Simulation summary

CrRh₂Te₄ (C2/m)
functional: r2SCAN
net magnetization: 0.0 μ_B/atom

La₂BiN (P4/nmm)
functional: r2SCAN+rVV10
remark: has imaginary modes
phonon ω_min (imaginary modes negative): -37 cm^-1

Na₃GaB₄O₉ (P2₁/m)
functional: r2SCAN
maximum phonon wavenumber: 1452 cm^-1
ωLO,max at Γ: 1452 cm^-1
average phonon frequency ⟨ω⟩: 549 cm^-1
Debye characteristic temperature from the first moment of the phonon spectrum: 1054 K
largest gap in the phonon spectrum: 77 cm^-1
zero-point energy: 102.2 meV atom⁻¹

BaMn₂AsP (I4mm)
functional: r2SCAN
mean onsite force constant of the barium atoms: 47 N/m
mean onsite force constant of the manganese atoms: 116 N/m
mean onsite force constant of the arsenic atoms: 118 N/m
mean onsite force constant of the phosphorus atoms: 115 N/m

Fe₂MnAl (I4mm)
functional: PBEsol
current-weighted average electron MFP ⟨ℓ⟩ at room temperature: 1.0 nm
current spin polarisation magnitude abs(P): 0.0 %

AgAu₃S₂ (R-3m), hole transport
functional: HSE06+SOC
peak relaxation-time-normalized power factor at room temperature with S at least 100 μV K⁻¹ in absolute value: 12 ×10¹⁰ W/(m K² s)

Y3CrO6 (R-3)
functional: r2SCAN+U
vibrational free energy at 50 K: 64 meV atom⁻¹
vibrational free energy at 100 K: 63 meV atom⁻¹
vibrational free energy at 200 K: 55 meV atom⁻¹
vibrational free energy at 298 K: 40 meV atom⁻¹
vibrational free energy at 600 K: -44 meV atom⁻¹
vibrational free energy at 1000 K: -211 meV atom⁻¹

CdBeS₂ (P-4m2), electrons as charge carriers
functional: r2SCAN+SOC
thermopower at room temperature for a doping level of 1e+18 cm⁻³: -319 μV/K
thermopower at room temperature for a doping level of 1e+19 cm⁻³: -140 μV/K
thermopower at room temperature for a doping level of 1e+20 cm⁻³: -38 μV/K